Task: estimate the MACE-MPA-0 (machine-learned potential) result for Rh substituting for Cu in stannite Cu2ZnSiTe4 (I-42m) (1 in 10).
Answer: substitution energy E_sub 0.59 eV

Q: What does r2SCAN give for phosphorus incorporated on the nitrogen sublattice (P_N) (site 1 of 3) in Ta2Nb4CN5 (P-6m2) (1 out of 20)?
A: The substitution energy E_sub is 2.99 eV.

Q: What does HSE06 give for cobalt incorporated on the iron sublattice (Co_Fe) in ScFeGe (P4/nmm) (1 out of 8) (remark: doubtful: it includes the strain energy of another functional's geometry)?
A: The substitution energy E_sub is 0.40 eV.

Task: estimate the LDA result for bismuth incorporated on the vanadium sublattice (Bi_V) in ScVO4 (C2/c) (1 out of 4) (remark: doubtful: it includes the strain energy of another functional's geometry).
Answer: substitution energy E_sub 7.15 eV

Task: estimate the PBEsol result for sulfur incorporated on the oxygen sublattice (S_O) (next to 2 Al and 1 V) in AlVO4 (Pnc2) (1 out of 16).
Answer: substitution energy E_sub 3.89 eV

Q: What does LDA give for tellurium incorporated on the selenium sublattice (Te_Se) in RbCo2Se2 (I4/mmm) (1 out of 10) (remark: doubtful: it includes the strain energy of another functional's geometry)?
A: The substitution energy E_sub is 0.71 eV.

Q: What does r2SCAN give for antimony incorporated on the selenium sublattice (Sb_Se) (3-fold site) in Bi2Se3O10 (C2/c) (1 out of 6)?
A: The substitution energy E_sub is -0.39 eV.

Task: estimate the r²SCAN+D4 result for aluminum incorporated on the silicon sublattice (Al_Si) (site 2 of 3) in SiO2 (C2/m) (1 out of 12) (remark: doubtful: it includes the strain energy of another functional's geometry).
Answer: substitution energy E_sub 2.84 eV

Q: What does PBEsol give for Co substituting for Ni in MgTiNi2Sb2 (I-42d) (1 in 8) (remark: doubtful: it relaxed to a cell whose proportions differ from the given one's by over 8%)?
A: The substitution energy E_sub is 0.41 eV.

Q: What does r²SCAN+SOC give for hafnium incorporated on the scandium sublattice (Hf_Sc) (site 2 of 3) in Sc5SeS5 (P-1) (1 out of 15) (remark: doubtful: it includes the strain energy of another functional's geometry)?
A: The substitution energy E_sub is 1.49 eV.

Task: estimate the rMS-RPBEl result for phosphorus incorporated on the sulfur sublattice (P_S) in K2Li2SSe (P4mm) (1 out of 4) (remark: doubtful: it includes the strain energy of another functional's geometry).
Answer: substitution energy E_sub 2.96 eV

Task: estimate the PBEsol result for zinc incorporated on the aluminum sublattice (Zn_Al) in LaNiAl (P2_1/c) (1 out of 8).
Answer: substitution energy E_sub 0.56 eV